Simulation summary

| Crystal | Space group | Case | Theory | Remark | Surface energy per unit area [J/m^2] |
|---|---|---|---|---|---|
| intermetallic ScZr4Cu(1 1 0) surface | P4/mmm | film thickness 8.9 Å | vdW-DF-cx | doubtful: it includes the strain energy of another functional's geometry | 1.86 |
| intermetallic RhCo4(1 0 1) surface | I4/mmm | film thickness 10.1 Å | BEEF-vdW | doubtful: it includes the strain energy of another functional's geometry | 2.33 |
| Sc2SbS | R-3m | (11-20) surface, 9.5 Å film | PBEsol | - | 1.04 |
| AsGa3In2P4(0 1 0) surface | Cm | film thickness 6.0 Å | MS-PBEl | doubtful: it includes the strain energy of another functional's geometry | 0.65 |
| Hf2PdCu | P4/mmm | (110) surface, 9.2 Å film | r2SCAN+SOC | doubtful: it includes the strain energy of another functional's geometry | 1.80 |
| LaCN2F | P21/m | (110) surface, 9.4 Å film | r²SCAN | - | 0.58 |
| intermetallic YFe4Sn6(0 0 1) surface | I-42m | film thickness 14.1 Å | BEEF-vdW | doubtful: it includes the strain energy of another functional's geometry | 0.77 |
| CN3Zr4(1 1 0) surface | P4/mmm | film thickness 4.6 Å | PBEsol | - | 1.74 |
| intermetallic PtAg(0 1 0) surface | Pmmn | film thickness 9.4 Å | PET-OMAD-S (machine-learned potential) | doubtful: the cells may differ in a second way, such as a distortion that only some of them made, so their differences needn't come from the stated change | 1.15 |
| Br2Cl2Cs2Pb(1 0 0) surface | I4/mmm | film thickness 8.4 Å | HSE06 | - | 0.12 |
| intermetallic La2Cu3Al(10-10) surface | P63/mmc | film thickness 14.4 Å | vdW-DF2 | doubtful: it includes the strain energy of another functional's geometry | 0.89 |
| intermetallic Pd3AuZn(0 0 1) surface | C2/c | film thickness 6.8 Å | PBEsol | - | 1.42 |
| calcium yttrium zirconium nitride (CaY3Zr2N6) | C2/m | (1 0 0) slab, film thickness 7.1 Å | PBEsol | - | 1.40 |
| intermetallic Ta4Ir5Zn(1 1 0) surface | P4/mmm | film thickness 8.1 Å | HSE06 | doubtful: it includes the strain energy of another functional's geometry | 2.88 |
| InCrO2 | R-3m | (11-20) surface, 6.0 Å film | SevenNet-l3i5 (machine-learned potential) | - | 1.11 |
| Nb5W4 | I4/mmm | (100) surface, 9.7 Å film | r²SCAN | - | 3.80 |
| lead cadmium sulfide (Pb4CdS5) | I4/m | (0 0 1) slab, film thickness 11.7 Å | r²SCAN | - | 0.18 |
| Ca2MgAg3 | P-3m1 | (10-10) surface, 8.7 Å film | BEEF-vdW | doubtful: it includes the strain energy of another functional's geometry | 0.70 |
| yttrium gold silicide (Y2AuSi2) | P4/mbm | (1 0 0) slab, film thickness 13.6 Å | sX-LDA | doubtful: it includes the strain energy of another functional's geometry | 1.49 |
| intermetallic Mg2YGa4(0 0 1) surface | C2/c | film thickness 8.7 Å | PBEsol | - | 1.01 |
| calcium oxide (CaO2) | Immm | (0 0 1) slab, film thickness 11.4 Å | PET-OMat-S (machine-learned potential) | - | 0.69 |
| antifluorite Li2O(3 1 1) surface | - | film thickness 18.0 Å | r²SCAN | - | 1.66 |
| scandium titanium tin nitride (Sc2Ti2Sn2N) | I4/mmm | (0 0 1) slab, film thickness 14.7 Å | WC | - | 0.83 |
| La2PdAl6 | P-3m1 | (10-10) surface, 21.0 Å film | HISS | doubtful: it includes the strain energy of another functional's geometry | 1.00 |
| Ca3ZnAl3Ge2 | P-62m | (10-10) surface, 12.1 Å film | PBEsol | - | 0.99 |
| intermetallic Ag5Cu2(1 0 0) surface | C2/m | film thickness 14.2 Å | EAM (force field) | - | 1.14 |
| Sc2SbTe | R3m | (11-20) surface, 4.0 Å film | PBEsol | - | 0.83 |
| Sc4O5 | I4/m | (001) surface, 8.6 Å film | BEEF-vdW | doubtful: it includes the strain energy of another functional's geometry | 0.85 |
| BrCl2LiMg(0 1 0) surface | P21/m | film thickness 9.4 Å | HSE06 | - | 0.22 |
| magnesium hafnium arsenide (MgHfAs2) | R3m | (11-20) slab, film thickness 9.5 Å | r²SCAN | - | 1.06 |
| strontium lanthanum silver germanide (SrLaAg2Ge2) | P-3m1 | (11-20) slab, film thickness 4.5 Å | PBEsol | - | 1.04 |
| intermetallic Ta2Co2Al(1 0 0) surface | P4/mbm | film thickness 13.6 Å | SevenNet-0 (machine-learned potential) | - | 2.09 |